{"compound": "Pca2_1 Hf₀.₅Zr₀.₅O₂(111) ferroelectric capacitor with Pt(111) electrodes under short-circuit boundary conditions", "system": "6 cation planes thick, ordered alloy, fcc Pt strained to fit the film, abrupt single-domain model, polarization counted from cubic fluorite, with 1 O added for each outermost cation at its top interface, polarized away from the top interface", "method": "LDA on r²SCAN+rVV10 geometries", "remark": "not checked against measurements; an electrode reconstructed", "out-of-plane electric field E_film (negative if opposed to the polarization P) [MV/cm]": -3.9}